DFT results

Formula	Space group	Case	Theory	Remark	Result
Cs₂SiAs₂	Ibam, orthorhombic	(010) face, terminated by Cs over As	r2SCAN+rVV10	-	vertical relaxation of surface cesium (negative towards the centre of the slab) 0.05 Å
β-Si3N4	P63/m	Zr on Si's site	HSE06	some electrons of Zr_Si(-2) may be the host's own; shallow levels aren't counted	min. stable charge state -2 e
strontium tin oxide (SrSnO₃)	Cmcm, orthorhombic	F-for-O substitution, 4c position, (x, y, z) = (0, 0.93, 0.25), growth chemical potentials minimizing the defect's E_form	r2SCAN with HSE06 band edges	further charges may be stable	ΔEf(q = +1) with the Fermi energy at the VBM -2.26 eV; ΔEf(q = -1) with the Fermi energy at the VBM 6.49 eV
cubic spinel zinc thioindate	-	(211) face, terminated by a half layer of InS₂ over ZnInS₂	r2SCAN	-	occupied surface-state energy relative to the VBM 1.58 eV; isotropic surface stress f (tensile positive) -1.1 N/m